Computed values

r2SCAN+rVV10 run on polar Pca2₁ orthorhombic Hf₀.₅Zr₀.₅O₂, +3% biaxially strained (011) film, disorder represented by a single Hf₁₆Zr₁₆O₆₄ SQS, concerted polarization flip via Pbcm as the oxygens pass between cations from one side of their plane to the other finished: saddle-point volume per cation site = 33.59 Å^3, calculated energy band gap (at the transition state) = 4.58 eV
r2SCAN+rVV10 run on vacuum-separated ZrO₂ (001) slab containing 6 cation layers and constructed from the monoclinic structure (space group P21/c), p(2×1), clean surfaces, 2 substitutional Ga at Zr sites with 1 O vacancy per 54 Å² cell, dopants in the surface cation layer (remark: not checked against measurements) finished: average effective coordination number of Ga = 4.35, average Ga–ligand distance in the first coordination shell = 1.913 Å, average atoms-in-molecules (AIM) charge on gallium = 1.91 e, shortest interatomic distance d(Ga–Ga) = 3.57 Å, minimum distance between Ga and the oxygen vacancy = 2.25 Å, mean bond-vector change far from the dopant atoms = 0.01 Å
r²SCAN run on InP (indium phosphide), Cᵢ defect, lowest-energy state along the hop path (remark: a rival form or path lies close; this method missed its lab check) finished: algebraically smallest eigenvalue of Pij, the elastic dipole tensor, in the +2 charge state with EF at the valence-band edge (positive if the crystal expands) = 10.1 eV, intermediate principal component of the defect elastic dipole in charge state +2, Fermi energy at the valence-band maximum, positive for a defect that expands the host = 10.4 eV, maximum eigenvalue of the elastic dipole tensor Pij for q = +2 and EF = E_VBM (positive = expansive) = 10.4 eV
HSE06 ΔSCF on r2SCAN+rVV10 geometries run on pristine rutile TiO₂(110), Si atom (in SiH3; bonded to 3 H, and to O of the surface) of the adsorbed product of the step SiH3(NiPr2) → SiH3* + NiPr2*, surface coverage 0.87 nm⁻² (remark: not checked against measurements; the product may have lower forms) finished: chemical shift of the silicon 2p3/2 binding energy relative to silicon bound to 3 H and N in SiH₃(NiPr₂) vapour = 0.78 eV
G0W0@ωB97X-D3(BJ)//ωB97X-D3(BJ) run on gaseous Ta(vinyl)F4, name: tetrafluoro(vinyl)tantalum (remark: not checked against measurements) finished: binding energy of occupied level 1 counted down from the HOMO, degenerate levels counted once = 11.3 eV, binding energy of occupied level 2 counted down from the HOMO, degenerate levels counted once = 11.8 eV, binding energy of occupied level 3 counted down from the HOMO, degenerate levels counted once = 14.5 eV, binding energy of occupied level 4 counted down from the HOMO, degenerate levels counted once = 14.8 eV, binding energy of occupied level 5 counted down from the HOMO, degenerate levels counted once = 15.2 eV, binding energy of occupied level 6 counted down from the HOMO, degenerate levels counted once = 15.6 eV
r2SCAN on HSE06 geometries run on HfO2 (Pca21), C on O's site next to a vacancy of O, charge +3, spin 1/2, on the O site with 3 Hf at a mean 2.10 Å and the O site with 4 Hf at a mean 2.18 Å, about C1 symmetry, nucleus: O with 1 C at 1.40 Å and 3 Hf at 2.07 to 2.61 Å, 1.4 Å from the atom with the most spin (remark: the electron may be partly the host's own; in a test radical the isotropic part was over 25% off the all-electron value) finished: isotropic hyperfine parameter a for ¹⁷O = -22.6 MHz, ¹⁷O anisotropic HFCC A_aniso (A∥ = A_iso + 2A_aniso) = -16.9 MHz
r2SCAN+rVV10 run on Ru/o-ZrO₂/Ru stack in short circuit ((111)-oriented Pca2_1 film, (0001)-oriented metal), 6 cation planes thick, hcp Ru strained to fit the film, abrupt single-domain model, polarization counted from cubic fluorite, with 1/2 O added for each outermost cation at its top interface, polarized toward the top interface (remark: not checked against measurements; includes any change in the interface's reconstruction) finished: formation energy of the O-rich interface from the stoichiometric one, referenced to O₂ at 0 K without correction = -3.33 eV per O added
DD-RSH-CAM run on cristobalite-like germanium diselenide (I4̄2d, tetragonal), Moᵢ defect finished: shortest Mo–Se separation, defect charge +3 = 2.58 Å, shortest Mo–Se separation, defect charge +2 = 2.58 Å, shortest Mo–Se separation, defect charge +1 = 2.50 Å, shortest Mo–Se separation, defect charge -3 = 2.48 Å